Calculations on adsorbed Si2Cl6 on the Si termination of C49-TiSi2(021) (indexed with a < c < b) with detailed balance with unit sticking on rev-vdW-DF2 (remark: this method missed its lab check on binding energies) yield a log₁₀ of the desorption rate coefficient in s⁻¹ at 200 °C of 12.6, a log₁₀ of the desorption rate coefficient in s⁻¹ at 300 °C of 13.3 and a log₁₀ of the desorption rate coefficient in s⁻¹ at 400 °C of 13.7.

With detailed balance with unit sticking on RPBE//rev-vdW-DF2, we obtain for CH3CH2CHCH2 adsorbed on Mo(110) (remark: the same calculation in rev-vdW-DF2 missed its lab check on binding energies) a log₁₀ of the desorption rate coefficient in s⁻¹ at 200 °C of 11.0, a log₁₀ of the desorption rate coefficient in s⁻¹ at 300 °C of 12.2 and a log₁₀ of the desorption rate coefficient in s⁻¹ at 400 °C of 13.1.

Calculations on I2 adsorbate on Al3Ta(110), Al-terminated with detailed balance with unit sticking on optB88-vdW//rev-vdW-DF2 (remark: the same calculation in rev-vdW-DF2 missed its lab check on binding energies; some starts fell apart, so it may be short-lived) yield a log₁₀ of the desorption rate coefficient in s⁻¹ at 200 °C of 0.0, a log₁₀ of the desorption rate coefficient in s⁻¹ at 300 °C of 2.6 and a log₁₀ of the desorption rate coefficient in s⁻¹ at 400 °C of 4.5.

With detailed balance with unit sticking on RPBE//rev-vdW-DF2, we obtain for CoCl2* on Co/Si-terminated CoSi2(110) (remark: the same calculation in rev-vdW-DF2 missed its lab check on binding energies) a log₁₀ of the desorption rate coefficient in s⁻¹ at 200 °C of -5.7, a log₁₀ of the desorption rate coefficient in s⁻¹ at 300 °C of -1.6 and a log₁₀ of the desorption rate coefficient in s⁻¹ at 400 °C of 1.2.

With detailed balance with unit sticking on optB88-vdW//rev-vdW-DF2, we obtain for SiCl2(ads) on Ni(111) (remark: the same calculation in rev-vdW-DF2 missed its lab check on binding energies) a log₁₀ of the desorption rate coefficient in s⁻¹ at 200 °C of -12.4, a log₁₀ of the desorption rate coefficient in s⁻¹ at 300 °C of -7.4 and a log₁₀ of the desorption rate coefficient in s⁻¹ at 400 °C of -3.9.

With detailed balance with unit sticking on optB88-vdW//rev-vdW-DF2, we obtain for Al(hfac)(CH3)2 adsorbed on Rh(111) (hfac: hexafluoroacetylacetonate) (remark: the same calculation in rev-vdW-DF2 missed its lab check on binding energies; a bond is so stretched that an adsorbate may be little more than its pieces; some starts fell apart, so it may be short-lived) a log₁₀ of the desorption rate coefficient in s⁻¹ at 200 °C of -6.8, a log₁₀ of the desorption rate coefficient in s⁻¹ at 300 °C of -2.0 and a log₁₀ of the desorption rate coefficient in s⁻¹ at 400 °C of 1.3.

With detailed balance with unit sticking on RPBE//rev-vdW-DF2, we obtain for NH3 adsorbed on the Al-terminated θ-CuAl2(001) surface (remark: the same calculation in rev-vdW-DF2 missed its lab check on binding energies) a log₁₀ of the desorption rate coefficient in s⁻¹ at 200 °C of 10.2, a log₁₀ of the desorption rate coefficient in s⁻¹ at 300 °C of 11.1 and a log₁₀ of the desorption rate coefficient in s⁻¹ at 400 °C of 11.7.

With detailed balance with unit sticking on rev-vdW-DF2, we obtain for CH3Cl adsorbed on δ-Ni2Si(100) (b < a < c setting) with Ni termination (remark: this method missed its lab check on binding energies) a log₁₀ of the desorption rate coefficient in s⁻¹ at 200 °C of 7.5, a log₁₀ of the desorption rate coefficient in s⁻¹ at 300 °C of 8.7 and a log₁₀ of the desorption rate coefficient in s⁻¹ at 400 °C of 9.6.